Calculated properties

r2SCAN+rVV10 predicts that cubic GaN(110) grown on trigonal Si3N4(10-10) has an ideal work of separation of 2.77 J/m^2, a shortest film–substrate distance of 1.71 Å and a dipole potential step across the interface of 0.440 eV. r2SCAN+rVV10 with HSE06 band edges gives tetragonal AgIn5Se8(001) contacted by fcc Al(100), lattice match 2 (remark: this method failed a lab check: a barrier's change between two metals on one substrate) an n-type Schottky barrier height of -0.219 eV and a p-type Schottky barrier height of 1.40 eV. r2SCAN+rVV10 predicts that cubic Ca(110) grown on orthorhombic CaNb2O4(010), lattice match 2 (remark: this method failed a lab check: work of separation) has an ideal work of separation of 1.55 J/m^2. HSE06+SOC gives AlAs0.5P0.5/In0.0625Ga0.9375P on GaAs(001) a conduction band offset of the second layer with respect to the first layer of 0.184 eV, a valence band offset of the first layer with respect to the second layer of -0.438 eV, a calculated band gap of the first layer of 1.92 eV and a calculated band gap of the second layer of 1.67 eV. r2SCAN+rVV10 gives a PdBi2 contact to 1L GaTe an ideal work of separation (unrelaxed) of 0.282 J/m^2, an interface distance d of 3.67 Å, a contact work function of 3.81 eV and a sheet-induced vacuum level shift of 0.0737 eV. DFT (r2SCAN) predicts that C4 Nb1 Ti3 in No. 221 has a W_adh with Cu(001) (DFT, r²SCAN) of 1.93 J/m^2. DFT (r2SCAN) gives the GaAs(110)–NbGe2 interface a specific interfacial energy of 1.09 J/m^2. r2SCAN+rVV10 predicts that hexagonal SrAg5(11-21) grown on pyrochlore Bi2Ir2O7(100) has an ideal work of separation of 1.76 J/m^2, a shortest film–substrate distance of 2.40 Å and a contact potential difference V_CPD of -0.739 eV. r2SCAN+rVV10 predicts that monoclinic TaSb2(20-1) grown on hexagonal Ti(10-10) has an ideal work of separation of 3.30 J/m^2, a shortest film–substrate distance of 2.69 Å and a contact potential difference V_CPD of 0.894 eV. r2SCAN+rVV10 gives rhombohedral KErS2(10-14) grown on hexagonal MoTe2(0001), lattice match 2 an ideal work of separation of 0.311 J/m^2, a shortest film–substrate distance of 3.52 Å and a dipole potential step across the interface of -0.224 eV. r2SCAN+rVV10 gives cubic Ge(100) grown on rhombohedral Al4C3(0001) an ideal work of separation of 0.774 J/m^2, a shortest film–substrate distance of 2.23 Å and a dipole potential step across the interface of 1.07 eV. r2SCAN+rVV10 with HSE06 band edges gives cubic RuSi(110) on top of cubic SiGe(110) a valence band offset of the film with respect to the substrate of -0.00987 eV and a conduction band offset of the film with respect to the substrate of -0.322 eV. r2SCAN+rVV10 predicts that rhombohedral KLuS2(0001) grown on rhombohedral Al2O3(0001) has an ideal work of separation of 0.760 J/m^2, a shortest film–substrate distance of 2.47 Å and a dipole potential step across the interface of -2.65 eV. r2SCAN+rVV10 gives C2/m Ga2O3(100) on F-43m InAs(100) an ideal work of separation of 0.646 J/m^2, a shortest film–substrate distance of 2.24 Å and a dipole potential step across the interface of 0.152 eV. r2SCAN+rVV10 gives tetragonal HfSiS(001) grown on cubic RbCl(100) a shortest film–substrate distance of 3.51 Å and a dipole potential step across the interface of 0.167 eV. DFT (r2SCAN) predicts that Sc7 Si2 Te2 in No. 44 has a theoretical density of 4.26 g/cm3, a signed distance to the hull of all other phases (positive above) of 35 meV/atom, a cohesion energy of 4.69 eV per atom and a density of states at the Fermi level of 0.62 per eV per atom. r2SCAN+rVV10 with HSE06 band edges gives orthorhombic Sc2S3(001) on top of tetragonal Cu2HgSiTe4(001) a valence band offset of the film with respect to the substrate of -1.01 eV and a conduction band offset of the film with respect to the substrate of 0.227 eV. r2SCAN+rVV10 with HSE06 band edges predicts that pyrite-type RuTe2(111) contacted by C15 YNi2(111) (remark: this method failed a lab check: a barrier's change between two metals on one substrate) has an n-type Schottky barrier height of -0.240 eV and a p-type Schottky barrier height of 0.941 eV. HSE06 with r2SCAN's spin-orbit shift predicts that Mo0.25W0.75S2 on WS2 has a calculated band gap of the bottom layer of 2.04 eV and a calculated band gap of the top layer of 2.05 eV. HSE06 with r2SCAN's spin-orbit shift predicts that an arsenene/SnSe van der Waals heterostructure has a calculated band gap of the bottom layer of 1.51 eV and a calculated band gap of the top layer of 2.12 eV. r2SCAN+rVV10 with HSE06 band edges gives hexagonal MoS2(0001) contacted by cubic ZrRh3(111) (remark: this method failed a lab check: a barrier's change between two metals on one substrate) an n-type Schottky barrier height of 0.513 eV and a p-type Schottky barrier height of 0.933 eV. r2SCAN+rVV10 predicts that P63/mmc GaS(0001) on P63mc PbI2(0001) [4H polytype] has an ideal work of separation of 0.181 J/m^2, a shortest film–substrate distance of 3.71 Å and a dipole potential step across the interface of 0.0242 eV. r2SCAN+rVV10 with HSE06 band edges gives a MoTe2/ZrS2 van der Waals heterostructure (remark: unreliable, as it has next to no gap; this method failed a lab check: barrier for holes) a valence band offset of the bottom layer with respect to the top layer of -1.73 eV. r2SCAN+rVV10 with HSE06 band edges predicts that R-3m Cs2O(0001) on P3121 Te(10-10) has a valence band offset of the film with respect to the substrate of 0.0262 eV and a conduction band offset of the film with respect to the substrate of 1.88 eV. r2SCAN+rVV10 gives P6/mmm LaCu2(10-10) on Pbam PbZrO3(100) (remark: this method failed a lab check: work of separation) an ideal work of separation of 1.93 J/m^2. r2SCAN+rVV10 predicts that orthorhombic Zn2SnO4(100) [spinel (110)] grown on trigonal BaMg2P2(10-11) has an ideal work of separation of 1.49 J/m^2, a shortest film–substrate distance of 1.93 Å and a dipole potential step across the interface of 1.21 eV. r2SCAN+rVV10 predicts that I41md NbAs(103) on C2/c Ta2O5(110) has a shortest film–substrate distance of 2.13 Å and a dipole potential step across the interface of 0.179 eV. r2SCAN+rVV10 with HSE06 band edges predicts that orthorhombic InI(111) on top of rock-salt LiF(100) has a valence band offset of the film with respect to the substrate of 4.64 eV and a conduction band offset of the film with respect to the substrate of -5.79 eV. r2SCAN+rVV10 with HSE06 band edges gives tetragonal BaMoO4(112) contacted by cubic CoSi2(110), lattice match 2 (remark: this method failed a lab check: a barrier's change between two metals on one substrate) an n-type Schottky barrier height of 1.30 eV and a p-type Schottky barrier height of 4.22 eV. r2SCAN+rVV10 predicts that tetragonal WB(112) grown on orthorhombic PdF4(010) has a shortest film–substrate distance of 1.42 Å. r2SCAN+rVV10 with HSE06 band edges gives tetragonal LaCuOS(102) contacted by fcc Al(110), lattice match 3 (remark: this method failed a lab check: a barrier's change between two metals on one substrate) an n-type Schottky barrier height of 1.44 eV and a p-type Schottky barrier height of 1.41 eV. r2SCAN+rVV10 gives cubic Sc2O3(100) grown on tetragonal ZrO2(001) an ideal work of separation of 1.78 J/m^2, a shortest film–substrate distance of 2.11 Å and a dipole potential step across the interface of -0.254 eV.